First-principles data

According to PBEsol on HSE06 geometries, a pair made of substitutional Zn on the Ga site and substitutional Si on the Ga site in monoclinic Ga₂O₃ (charge +1, spin 1/2, on the Ga site with 4 O at a mean 1.84 Å and the Ga site with 4 O at a mean 1.84 Å, about C1 symmetry, nucleus: Ga with 4 O at 1.82 to 1.87 Å, 3.25 Å from the atom with the most spin) (remark: the isotropic part lacks core polarization) has an isotropic ⁶⁹Ga hyperfine coupling a of -26.9 MHz and an axial ⁶⁹Ga hyperfine coupling b (A∥ = a + 2b) of 0.75 MHz.
According to PBEsol on HSE06 geometries, a pair made of substitutional Sn on the Ga site and substitutional Cd on the Ga site in alpha-GaN (charge +1, spin 1/2, about Cs symmetry, nucleus: Ga with 4 N at 1.93 to 1.95 Å, 1.95 Å from the atom with the most spin, mean of 2 alike) (remark: the isotropic part lacks core polarization) has an isotropic ⁶⁹Ga hyperfine coupling a of -43.3 MHz and an axial ⁶⁹Ga hyperfine coupling b (A∥ = a + 2b) of 1.90 MHz.